Within PBEsol, the (0001) hcp elemental iron surface (15.4 Å thick) (remark: doubtful) is found to have a mean density of states in a window of roughly ±0.2 eV centred on EF of 1.438 states/eV per atom.
Within MACE-MPA-0 (machine-learned potential), a silicon substitutional on gallium (Si_Ga) in InGa2P3 (space group I-4m2) (1 of 10 replaced) is found to have a substitutional energy of 0.86 eV.